Simulation summary

orthorhombic AlYGeO5 (100) surface in Pbam, terminated by 2 O over Ge, 2 O, Y and Al2O2, from the bulk band edges; DFT (r2SCAN); electron affinity: 3.2 eV
tetragonal SnIr2U2 (201) surface in P4/mbm, terminated by Ir over U; DFT (r2SCAN); surface energy: 1.2 J/m²
triclinic RbSbS2 in P-1, point defect Cr_Sb, site 2i at 0.28 0.99 0.59; r2SCAN+rVV10 with HSE06 band edges (remark: further charges may be stable); transition level above valence band (+1/0): 0.57 eV; transition level below conduction band (+1/0): 2.12 eV; transition level above valence band (0/-1): 1.61 eV; transition level below conduction band (0/-1): 1.08 eV
monoclinic ZnMo2Ti6 (001) surface in C2/m, terminated by Zn over Ti and, on the other side, terminated by Ti over Ti and Ti; DFT (r2SCAN); mean surface energy: 1.85 J/m²; mean tensile surface stress averaged over directions: 1.2 N/m